Simulation summary

At the SOGGA11 level, HfMoSi2C4 in P3m1 shows a lowest ω_opt(Γ) (< 0 if imaginary) of 36.33 1/cm.

According to HSE06, WRuIrCu in Pmmm, orthorhombic has a bulk modulus B of 304 GPa.

At the SevenNet-l3i5+D3(BJ) (machine-learned potential) level, K2CaI3Br in Cm, monoclinic shows a bulk modulus B of 16 GPa.

According to HSE06+D3, LiScCl4 in P2/m has a V/N of 23.4 Å³/atom.

At the MGGAC level, ordered Hf0.25Zr0.25Ti0.5S2 in P3m1, trigonal shows a hole effective mass (harmonic mean over directions) of 0.865 m_e.

At the PBEsol level, V3TaN in Pm-3m, cubic shows an electronic DOS in a window of about ±0.2 eV centered on the Fermi energy of 1.059 states/eV per atom, a Drude ħω_p (rms average over x, y and z) of 4.933 eV and a direction-averaged resistivity scaling figure of merit (ρ_0λ) of 7.453 10⁻¹⁶ Ω m².

At the PBEsol level, Co4Pd in C2/m, monoclinic shows an a-axis lattice constant of 4.317 Å, a unit-cell edge length b of 12.81 Å, a c-axis lattice parameter of 2.546 Å, a mass density of 9.988 g/cc, an avg. NN distance r_NN of 2.408 Å and an average distance between Pd and its 12 nearest neighbours of 2.586 Å.

According to PBEsol on HSE06 bands with spin–orbit coupling, GaAl2P3 in P3m1, trigonal (uniaxial [0001] strain of -0.8%) has a directionally averaged electron mobility at 300 K of 440.5 cm²/(V s), an electron mobility along the stress direction at 300 K of 406.8 cm²/(V s), a mean transverse electron mobility (⊥ to the loading axis, 300 K) of 457.4 cm²/(V s) and a hole mobility μ_h at 300 K (averaged over directions) of 174.6 cm²/(V s).

At the optB88-vdW level, AgAuIn2 in Amm2 shows an electronic DOS in a window of about ±0.2 eV centered on the Fermi energy of 0.312 states/eV per atom.

According to MACE-MPA-0 (machine-learned potential), ordered Cd0.75Zn0.25Se0.75Te0.25 in Cm, monoclinic (uniaxial ε_[100] = +1.5%, ε_⊥ = 0) has a lowest ω_opt(Γ) (< 0 if imaginary) of 34.28 1/cm.

According to SevenNet-l3i5+D3(BJ) (machine-learned potential), ZnHgGe2O6 in R3 has a ΔE_f of -1.27 eV/atom.

At the r2SCAN+SOC level, VPbO2 in R-3m shows a magnetization M of 0.45 Bohr magnetons per atom.

At the MS0 level, Ge6SiC in P3m1 shows an electronic DOS in a window of about ±0.2 eV centered on the Fermi energy of 0.055 states/eV per atom.

In experiments on Cu2S (γ), the smallest direct gap is 1.83 eV (film, 300 K, transmission and reflection). According to HSE06, Cu2S in Pn-3m, cubic has a calculated direct band gap of 2.796 eV.

At the DD-r2SCANH level, SrPdH6 in R-3m shows a calculated VBM–CBM gap of 3.38 eV.

At the PBEsol level, ordered Ga1.5Al0.5Se0.5S2.5 in Cm, monoclinic shows a hole effective mass (harmonic mean over directions) of 0.858 m_e.